First-principles data

BaFe$_2$O$_{12}$Se$_4$ [P2/c, monoclinic]; r2SCAN+U; mean Bader charge (Ba) 1.72 e; mean Bader charge (Fe) 2.00 e; mean Bader charge (Se) 2.08 e; mean Bader charge (O) -1.17 e
Li-Ba-Sn compound Li$_4$Ba$_3$Sn$_8$ [C2/m, monoclinic]; r²SCAN; mean Bader charge (Li) 0.85 e; mean Bader charge (Ba) 1.26 e; mean Bader charge (Sn) -0.90 e
strontium lead cadmium chloride (Sr$_2$PbCdCl$_8$) [P2/m, monoclinic]; r2SCAN+rVV10; mean Bader charge (Sr) 1.63 e; mean Bader charge (Pb) 1.36 e; mean Bader charge (Cd) 1.26 e; mean Bader charge (Cl) -0.74 e
lanthanum iron germanide (La$_2$FeGe$_2$) [C2/m, monoclinic]; r²SCAN; mean Bader charge (La) 1.29 e; mean Bader charge (Fe) 0.01 e; mean Bader charge (Ge) -1.30 e
cesium lithium iridium chloride (Cs$_2$LiIrCl$_6$) [P-3m1, trigonal]; r2SCAN+rVV10; mean Bader charge (Cs) 0.88 e; mean Bader charge (Li) 0.91 e; mean Bader charge (Ir) 1.01 e; mean Bader charge (Cl) -0.61 e
FeGa$_2$O$_8$Te [Cmmm, orthorhombic]; r2SCAN+U; mean Bader charge (Fe) 2.01 e; mean Bader charge (Ga) 2.07 e; mean Bader charge (Te) 3.49 e; mean Bader charge (O) -1.20 e
BiCmI$_6$ [C2, monoclinic]; r2SCAN+rVV10; mean Bader charge (Bi) 1.19 e; mean Bader charge (Cm) 1.79 e; mean Bader charge (I) -0.50 e
LaRhTe [P3m1]; r²SCAN; mean Bader charge (La) 1.59 e; mean Bader charge (Rh) -0.89 e; mean Bader charge (Te) -0.70 e
manganese iron nitride (Mn$_3$FeN$_3$) [P6$_3$/mmc, hexagonal]; r²SCAN; mean Bader charge (Mn) 1.27 e; mean Bader charge (Fe) 0.85 e; mean Bader charge (N) -1.55 e
BaPdZnGe2 [I-4m2]; r²SCAN; mean Bader charge (Ba) 1.25 e; mean Bader charge (Pd) -0.58 e; mean Bader charge (Zn) 0.19 e; mean Bader charge (Ge) -0.43 e
GaHTe [Cm, monoclinic]; r2SCAN+rVV10; mean Bader charge (Ga) 0.50 e; mean Bader charge (H) -0.01 e; mean Bader charge (Te) -0.49 e
HoO$_2$TeY [P2$_1$/m, monoclinic]; r²SCAN; mean Bader charge (Ho) 2.08 e; mean Bader charge (Y) 2.13 e; mean Bader charge (O) -1.43 e; mean Bader charge (Te) -1.36 e
C3H4N4 [P-1]; r2SCAN+rVV10; mean Bader charge (C) 0.92 e; mean Bader charge (H) 0.30 e; mean Bader charge (N) -0.99 e
lanthanum rhodium carbide (La$_2$Rh$_5$C$_3$) [P4/mbm, tetragonal]; r²SCAN; mean Bader charge (La) 1.67 e; mean Bader charge (Rh) -0.23 e; mean Bader charge (C) -0.73 e
AmIBr [Pnma]; r2SCAN+rVV10; mean Bader charge (Am) 1.45 e; mean Bader charge (I) -0.70 e; mean Bader charge (Br) -0.75 e
Hf3Zr3GeSb2 [P-62m]; r²SCAN; mean Bader charge (Hf) 0.91 e; mean Bader charge (Zr) 1.01 e; mean Bader charge (Ge) -2.00 e; mean Bader charge (Sb) -1.88 e